DFT results

[rVV10] Ba2TiRuO6 (barium titanium ruthenium oxide) in P4/mmm: elastic Debye temperature = 532.9 K
[DFT-PBE] Nd-Co-Ga compound Nd4Co3Ga16 in P4/mmm: formation energy = -0.5 eV/atom